Computed values

crystal  symmetry  system  functional  formation energy from the elements [eV/atom]
Cu3AlIn2O6  C2/m  -  MACE-MPA-0 (machine-learned potential)  -1.56
VCrBr6  -  2D slab  GGA-PBEsol  -0.97